DFT results

Crystal  Symmetry  Case  Theory  Remark  Calculated band gap [eV]  measured
S1 Ta1 Te3 Zr1  P3m1  biaxially strained by -3% in the (0001) plane  HSE06+D3(BJ)  -  0.00  -
Ta2Ir  I4/mmm  -  M06-SX  -  0.00  -
Mg1 Se3 Te1 Zn3  P3m1  -  HSE06  -  1.62  -
titanium nickelide  P4/nmm  -  HSE06  -  0.00  TiNi (austenite, Pm-3m): band gap 0 eV (metallic, no gap)
barium metatitanate  Amm2  [010]–[100] shear strain: +1.5%  DD-RSH-CAM  -  5.04  unstrained BaTiO3 (perovskite, P4mm): band gap 3.22 eV
Cs1 Ir1 S2  P63/mmc  -  PBEsol  -  1.12  -
Mg2 N4 Si1 Sn1  I-4  uniaxial [001] strain of +2%, laterally clamped  HSE06@PBE  -  3.27  -
Co1 I3 In1  C2/m  in the InMnI3 lattice  HSE06  -  2.28  -
In1 La1 Se2 Te1 Zn1  Pm  -  r2SCAN  -  1.09  -
Ge1 Hg1 S1  C2/m  in the HgGeSe lattice  HSE06  -  0.63  -
Mg2SnSe4  Fd-3m  +1.6% biaxial strain in the (001) plane  HSE06  -  0.46  -
tetragonal strontium acetylide  I4/mmm  -  HSE06  -  2.79  -
HfTaCoSi2  I-4m2  -  MN12-SX  -  0.00  -
Al4 Ca1 Ir1 Si2  P4/mmm  -  HSE12  -  0.00  -
Ag5 Cu3  P2/m  -  HSE06  -  0.00  -
LaNiAl  P-6m2  -  rSCAN  -  0.00  LaNiAl (phase not stated): band gap 0 eV (a metal, no gap)
carbon diselenide  P42/mnm  [110]–[001] shear strain: +1.5%  HSEsol  -  3.21  -
Ba1 Ge3 O4  P-62c  biaxially strained by +0.8% in the (10-10) plane  B3LYP  -  3.69  -
Co1 Ge1 Zr1  Pnma  biaxially strained by +0.5% in the (001) plane  PBEsol  -  0.00  -
HgWO4  I41/a  -  revPBE0  -  4.24  -
Co1 Rh1 V2  P4/mmm  in the V2RhPt lattice  HSE06  -  0.00  -
Mg2HgZnS4  I-42m  +0.75% shear strain between [100] and [001]  vdW-DF-cx  -  1.88  -
Cl5 O2 U2  Cmmm  -  LDA+U  doubtful  0.00  -
Al2 Ga1 La2 Pb1  P-6m2  in the La2GaAl2Ge lattice  HSEsol  -  0.00  -
C28H16N2  C2/c  [010]–[001] shear strain: +3.6%  rev-vdW-DF2  -  1.49  -
Al3 Ga1 P2 Sb2  Amm2  -  HSE06  -  1.13  -
Al1 As2 B3 N2  Pm  -  HSE06  -  0.65  -
Hf1 Rh8 Zn3  P3m1  -  HSE06  -  0.00  -
Co1 Cu3  Cmmm  in the CoPt3 lattice  LDA  -  0.00  -
Fe2 Ni3 Pt1 Re4  P4mm  -  PBEsol  -  0.00  -
MoSiGe  P3212  +1.5% biaxial strain in the (11-20) plane  B1WC  -  0.68  -
C9H9NO2  P-1  -  BEEF-vdW  -  2.86  -